DFT results

r2SCAN+rVV10 gives rock salt GaN with Li on 16.7% of the cation sites and Nb on 16.7% of the cation sites (stress-free, one quasi-random Ga32Li8Nb8N48 cell) an effective coordination number of N of 5.5 and an average bond length l_av of N of 2.108 Å.